{"formula": "Ru(0001) with one hcp-bound O atom per four top-layer Ru atoms (2×2 periodicity)", "case": "Cl atom (bonded to Si, and to Ru of the surface) of intact adsorbed SiH2Cl2, surface coverage 0.99 nm⁻²", "xc": "r2SCAN ΔSCF on r2SCAN+rVV10 geometries", "remark": "not checked against measurements; at best metastable, as a reacted form is lower", "Cl 2p3/2 binding energy shift relative to Cl bonded to Si in gas-phase SiH2Cl2 (work function of the adsorbate-free surface added) [eV]": -1.25, "initial-state contribution to the chlorine 2p3/2 chemical shift from chlorine bonded to silicon in SiH2Cl2 vapour, corrected by adding the adsorbate-free substrate's work function [eV]": 1.35, "final-state effect on the Cl 2p3/2 core-electron binding energy shift from Cl bonded to Si in gaseous SiH2Cl2, with energy scales aligned by adding the adsorbate-free surface's work function [eV]": -2.60}
{"formula": "α-cristobalite SiO2(101) slab with single (Q3) silanols at a coverage of 4.9 nm⁻²", "case": "Cl atom (in Cl3H2HfO3Sn; bonded to Hf; accepting an H bond from O; one of 3 alike) of the adsorbed product of the step Sn-O-H* + HfCl4 → Sn-O-HfCl3* + HCl (earlier: SnCl4 binds at O-H and loses Cl as HCl, then H2O replaces the grafted group's Cl with OH, releasing HCl (three times)), surface coverage 0.61 nm⁻²", "xc": "HSE06 ΔSCF on r2SCAN+rVV10 geometries", "remark": "not checked against measurements; the product may have lower forms", "Cl 2p3/2 CLS vs. Hf-bonded Cl in gas-phase HfCl4 [eV]": -1.29}
{"formula": "Ir(111), with a quarter layer of O in fcc hollows (2×2)", "case": "Cl atom (bonded to 2 Ir of the surface) of reacted Cl2 (split into 2 × Cl (on Ir)), coverage 0.98 per nm²", "xc": "RPBE ΔSCF on r2SCAN+rVV10 geometries", "remark": "not checked against measurements; other products may be lower", "Cl 2p3/2 binding energy shift relative to Cl bonded to Cl in gas-phase Cl2, after adding the work function of the adsorbate-free surface [eV]": -4.30}
{"formula": "bare Cu(111)", "case": "Cl atom (in Cl2Mo; bonded to Mo, and to Cu of the surface; one of 2 alike) of the adsorbed product of the step MoCl3* → MoCl2* + Cl* (earlier: MoCl5 dissociates at its bond to Cl, then the fragment gives Cl to the face), coverage 1.14 per nm²", "xc": "PBEsol ΔSCF on r2SCAN+rVV10 geometries", "remark": "not checked against measurements; the product may have lower forms", "Cl 2p3/2 binding energy shift relative to Cl bonded to H in gas-phase HCl (work function of the adsorbate-free surface added) [eV]": -4.05}
{"formula": "amorphous Al2O3 with 7.2 F per nm²", "case": "Cl atom (bonded to Al of the surface) of reacted BCl3 (split into BCl2 (on O) and Cl (on Al)), coverage 0.90 per nm²", "xc": "r2SCAN ΔSCF on r2SCAN+rVV10 geometries", "remark": "not checked against measurements; one small patch, and a learned potential made the glass; the surface is metastable, as it has a lower form; other products may be lower", "Cl 2p3/2 CLS vs. B-bonded Cl in gas-phase BCl3 [eV]": -1.50, "initial-state term of ΔEB(Cl 2p3/2) relative to Cl attached to B in BCl3 gas [eV]": -0.62, "electronic relaxation part of the chlorine 2p3/2 XPS shift, referenced to Cl attached to B in BCl3 vapour [eV]": -0.88}
{"formula": "hydroxylated wurtzite ZnO(0001), with 5.6 bridging OH per nm²", "case": "Cl atom (in Cl3Hf; bonded to Hf) of the adsorbed product of the step O-H* + HfCl4 → O-HfCl3* + HCl, coverage 0.92 per nm²", "xc": "r2SCAN ΔSCF on r2SCAN+rVV10 geometries", "remark": "not checked against measurements; the slab has an unscreened polarization field; the product may have lower forms", "Cl 2p3/2 CLS vs. Hf-bonded Cl in gas-phase HfCl4 [eV]": -4.31, "initial-state term of ΔEB(Cl 2p3/2) relative to Cl attached to Hf in HfCl4 gas [eV]": -3.37, "electronic relaxation part of the chlorine 2p3/2 XPS shift, referenced to Cl attached to Hf in HfCl4 vapour [eV]": -0.94}
{"formula": "clean (110) surface of RuAl", "case": "Cl atom (bonded to Si, and to Ru of the surface) of intact adsorbed SiH3Cl, surface coverage 1.00 nm⁻²", "xc": "PBEsol ΔSCF on r2SCAN+rVV10 geometries", "remark": "not checked against measurements; at best metastable, as a reacted form is lower", "Cl 2p3/2 binding energy shift relative to Cl bonded to Si in gas-phase SiH3Cl (work function of the adsorbate-free surface added) [eV]": -1.29}
{"formula": "p(2×2) asymmetric-dimer reconstruction of clean Si(100)", "case": "Cl atom (bonded to B; one of 3 alike) of intact adsorbed BCl3, surface coverage 0.85 nm⁻²", "xc": "PBEsol ΔSCF on r2SCAN+rVV10 geometries", "remark": "not checked against measurements; at best metastable, as a reacted form is lower", "Cl 2p3/2 CLS vs. B-bonded Cl in gas-phase BCl3 [eV]": -3.59}
{"formula": "hydroxylated monoclinic HfO2 (-111) facet with 2.3 terminal OH and 2.3 μ-OH groups per nm²", "case": "Cl atom (in Cl3Zr; bonded to Zr) of the adsorbed product of the step O-H* + ZrCl4 → O-ZrCl3* + HCl, surface coverage 0.76 nm⁻²", "xc": "PBEsol ΔSCF on r2SCAN+rVV10 geometries", "remark": "not checked against measurements; the product may have lower forms", "Cl 2p3/2 CLS vs. Zr-bonded Cl in gas-phase ZrCl4 [eV]": -2.26}
{"formula": "Mo(110)-(2×1)-O (θ = 1/2, 3-fold hollow sites)", "case": "Cl atom (in Cl3Hf; bonded to Hf, and to 2 Mo of the surface) of reacted HfCl4 (split into Cl3Hf (on Mo and O) and Cl (on Mo)), surface coverage 0.89 nm⁻²", "xc": "r2SCAN ΔSCF on r2SCAN+rVV10 geometries", "remark": "not checked against measurements; other products may be lower", "Cl 2p3/2 binding energy shift relative to Cl bonded to Hf in gas-phase HfCl4 (work function of the adsorbate-free surface added) [eV]": -2.04, "initial-state contribution to the chlorine 2p3/2 chemical shift from chlorine bonded to hafnium in HfCl4 vapour, corrected by adding the adsorbate-free substrate's work function [eV]": 0.57, "final-state effect on the Cl 2p3/2 core-electron binding energy shift from Cl bonded to Hf in gaseous HfCl4, with energy scales aligned by adding the adsorbate-free surface's work function [eV]": -2.61}
{"formula": "clean (110) surface of NiAl", "case": "Cl atom (bonded to Al, and to Al of the surface; one of 2 alike) of intact adsorbed AlMeCl2, surface coverage 1.08 nm⁻²", "xc": "r2SCAN ΔSCF on r2SCAN+rVV10 geometries", "remark": "not checked against measurements", "core-level Cl 2p3/2 binding-energy shift (relative to Cl bonded to Al in gaseous AlMeCl2, after adding the adsorbate-free surface's work function) [eV]": -2.19, "initial-state part of the Cl 2p3/2 shift (relative to Cl bonded to Al in gaseous AlMeCl2, after adding the adsorbate-free surface's work function) [eV]": 0.53, "final-state (screening) part of the Cl 2p3/2 shift (relative to Cl bonded to Al in gaseous AlMeCl2, after adding the adsorbate-free surface's work function) [eV]": -2.72}
{"formula": "uncovered (111) face of aluminum", "case": "Cl atom (bonded to Al, and to Al of the surface; one of 2 alike) of intact adsorbed AlCl3, surface coverage 0.91 nm⁻²", "xc": "PBEsol ΔSCF on r2SCAN+rVV10 geometries", "remark": "not checked against measurements", "Cl 2p3/2 binding energy shift relative to Cl bonded to Al in gas-phase AlCl3 (work function of the adsorbate-free surface added) [eV]": -3.11}